| formula | symmetry | system | functional | remark | result |
|---|---|---|---|---|---|
| the reaction Ru(cyclo[C(CH2CH3)CCHCHCH])* → Ru* + cyclo[C(CH2CH3)CCHCHCH]* on Ru(10-15) | - | - | optB88-vdW//rev-vdW-DF2 | this method puts whole depositions too far uphill | ΔE_rxn (species adsorbed separately) 0.11 eV |
| amorphous InGaZnO4 (cooled at 270 K/ps) | - | In atom (bonded to 4 O; 3.65 Å from the defect) at an O vacancy (charge 0; the missing O was bonded to 1 In, 2 Ga and 1 Zn; nearest metals In at 1.2 Å, Ga at 1.7 Å, Ga at 2.3 Å, Zn at 2.6 Å and In at 3.6 Å) | HSE06 on r2SCAN geometries | such values missed their lab check, which had only other elements; a learned potential made the glass | quadrupole coupling constant C_Q of ¹¹⁵In 209 MHz |
| copper dialuminide | I4/mcm | Cu-site Ir, chemical potentials bounded by the elemental phases or spontaneous vacancy formation, competing compounds not considered | PBEsol on r2SCAN geometries | not checked against measurements | Ir impurity formation energy in the Cu-rich limit, referenced to bulk Ir -1.45 eV; Ir impurity formation energy in the Al-rich limit, referenced to bulk Ir -1.98 eV |
| otherwise H-covered Si(001)-2×1 with unrebonded SB steps | - | reaction GeH3* + H* → GeH2* + H2(g) (elimination from an adsorbed fragment; the group's H leaves with the other site's H) at two neighbouring atoms of a step's edge (Si-GeH3 and Si-H), 4.73 nm² cell | HSE06-D3(BJ)//r2SCAN+rVV10 | not checked against measurements | best-site reaction energy, products separated 1.03 eV |
| m-hafnium(IV) oxide | - | vacancy-Zr pair (v(O)–Zr(Hf)), 4-fold Hf-coordinated O site, mean distance 2.20 Å, total magnetic moment 1 μB for q = +1 and 0 μB for q = 0, metastable configuration for q = +1 | r²SCAN | such values missed their lab check | full width at half maximum of the emission band at 0 K for electron capture at charge +1 0.47 eV |
| amorphous In-Ga-Zn oxide (In:Ga:Zn = 4:2:3) | - | O atom (bonded to 2 In and 1 Ga; 2.90 Å from the defect) at an O vacancy holding two H (charge 0; as two H on metals; the missing O was bonded to 3 In; nearest metals In at 1.9 Å, In at 2.2 Å, In at 2.3 Å, Zn at 2.9 Å and Zn at 3.2 Å) | LAK on r2SCAN geometries | such values missed their lab check; a learned potential made the glass | NQCC C_Q for ¹⁷O 3.28 MHz |
| hafnon (hafnium(IV) silicate) | - | Hf-site Nb | HSE | - | nearest-neighbor Nb-O distance (charge state +1) 2.04 angstrom; displacement of Nb from the lattice site in charge state +1 0.00 angstrom; nearest-neighbor Nb-O distance (charge state 0) 2.12 angstrom; displacement of Nb from the lattice site in charge state 0 0.00 angstrom; nearest-neighbor Nb-O distance (charge state -1) 2.11 angstrom; displacement of Nb from the lattice site in charge state -1 0.17 angstrom |
| pair of neutral Mg and Ni atoms in vacuum | - | lowest electronic state found, unrestricted calculation | scalar-relativistic r2SCAN | spin-contaminated, so the true ground state's may differ | net unpaired electron count at an internuclear distance of 1 Å 0.00; net unpaired electron count at an internuclear distance of 1.1 Å 0.00; net unpaired electron count at an internuclear distance of 1.2 Å 0.00 |